First-principles data

HSE06 gives the (11-20) surface of VMoMnFeAl (R3m) (6.1 Å film) a calculated bandgap of 0.0 eV.

HSE06 predicts that HfTi2VO8 (Immm) has a calculated bandgap of 2.2 eV.